GaO6Sc3 in R3 was studied in HSEsol (remark: doubtful: it includes the strain energy of another functional's geometry), where its energy of mixing ΔE_mix (reference states: Ga2O3 and Sc2O3, both in space group R-3) equals 15.88 meV per atom.